ZrSn(BO3)2 (space group R-3) was studied in r²SCAN+rVV10, where its magnetization M equals 0.0 Bohr magnetons per atom.
CaNaGeTeSe2 (space group C2/m) was studied in r²SCAN+rVV10, where its magnetization M equals 0.0 Bohr magnetons per atom.
Within r2SCAN meta-GGA, scandium tantalate (ScTaO4) (space group I41md) is found to have a magnetization M of 0.0 Bohr magnetons per atom.
CoGa2O4 (space group Imma) was studied in HSE06 hybrid DFT, where its magnetization M equals 0.0 Bohr magnetons per atom.
BaSrC2N4 (space group R-3m) was studied in HSEsol, where its magnetization M equals 0.0 Bohr magnetons per atom.
Within r2SCAN meta-GGA, palladium sulfide (Pd5S) (space group I4/m) is found to have a magnetization M of 0.0 Bohr magnetons per atom.
Within r²SCAN+rVV10, strontium calcium selenide (SrCa3Se4) (space group Pm-3m) is found to have a magnetization M of 0.0 Bohr magnetons per atom.
Within r²SCAN+rVV10, rubidium calcium chloride (Rb3Ca2Cl7) (space group I4/mmm) is found to have a magnetization M of 0.0 Bohr magnetons per atom.
Within r2SCAN meta-GGA, sodium indium oxide (Na4InO) (space group F-43m) is found to have a magnetization M of 0.1 Bohr magnetons per atom.
rubidium telluride (Rb2Te3) (space group Cmc21) was studied in r²SCAN+rVV10, where its magnetization M equals 0.0 Bohr magnetons per atom.
the Pt-Pb compound Pt8Pb (space group P-31m) was studied in r2SCAN meta-GGA, where its magnetization M equals 0.0 Bohr magnetons per atom.
the Hf-Ga-Sn compound Hf15Ga5Sn4 (space group Cmcm) was studied in r2SCAN meta-GGA, where its magnetization M equals 0.0 Bohr magnetons per atom.
Within r2SCAN meta-GGA, zirconium copper phosphide (Zr6Cu3P8) (space group R-3m) is found to have a magnetization M of 0.0 Bohr magnetons per atom.
Within r²SCAN+rVV10, potassium lanthanum indium telluride (K2La5In2Te6) (space group P-3m1) is found to have a magnetization M of 0.0 Bohr magnetons per atom.
Within r²SCAN+rVV10, wurtzite mercury telluride (space group P63mc) is found to have a magnetization M of 0.0 Bohr magnetons per atom.
manganese gallium selenide (Mn2Ga2Se5) (space group P-3m1) was studied in r²SCAN+rVV10, where its magnetization M equals 0.0 Bohr magnetons per atom.
Within r²SCAN+rVV10, tantalum molybdenum sulfide (TaMoS) (space group P4/nmm) is found to have a magnetization M of 0.0 Bohr magnetons per atom.
Ba6Sb2Te3 (space group R-3c) was studied in r²SCAN+rVV10, where its magnetization M equals 0.0 Bohr magnetons per atom.
Within r2SCAN meta-GGA, calcium platinum oxide (Ca3PtO6) (space group R-3) is found to have a magnetization M of 0.2 Bohr magnetons per atom.
NaErSiO4 (space group Pnma) was studied in HSE06 hybrid DFT (remark: 4f moments left out), where its magnetization M equals 0.0 Bohr magnetons per atom.
zirconium antimonide (Zr3Sb4) (space group I-43d) was studied in r²SCAN+rVV10, where its magnetization M equals 0.0 Bohr magnetons per atom.
cesium indium aluminum telluride (Cs3In2AlTe6) (space group I4/mcm) was studied in r²SCAN+rVV10, where its magnetization M equals 0.0 Bohr magnetons per atom.
Sc5Ge2S3 (space group I4/mmm) was studied in r2SCAN meta-GGA, where its magnetization M equals 0.0 Bohr magnetons per atom.
barium oxide (Ba3O2) (space group I41md) was studied in r²SCAN+rVV10, where its magnetization M equals 0.0 Bohr magnetons per atom.
LiMn11Ge11O36C (space group P1) was studied in HSE06 hybrid DFT (remark: the magnetic order is undecided), where its magnetization M equals 0.1 Bohr magnetons per atom.
Within DFT (PBEsol), the Yb-Sn compound YbSn (space group P4/mmm) is found to have a magnetization M of 0.0 Bohr magnetons per atom.
Within r2SCAN meta-GGA, the Ti-Mo-Tc compound TiMoTc (space group Cmmm) is found to have a magnetization M of 0.0 Bohr magnetons per atom.
ZrSiSb (space group Pnma) was studied in r2SCAN meta-GGA, where its magnetization M equals 0.0 Bohr magnetons per atom.
Within r²SCAN+rVV10, Ta8AlCsSiTe8 (space group P4) is found to have a magnetization M of 0.0 Bohr magnetons per atom.
Within r2SCAN meta-GGA, thorium titanium nitride (Th4TiN5) (space group Pmmn) is found to have a magnetization M of 0.0 Bohr magnetons per atom.
nickel molybdate (NiMoO4) (space group Cmcm) was studied in r²SCAN+U+rVV10, where its magnetization M equals 0.0 Bohr magnetons per atom.
SrC2 (space group Pa-3) was studied in r2SCAN meta-GGA, where its magnetization M equals 0.0 Bohr magnetons per atom.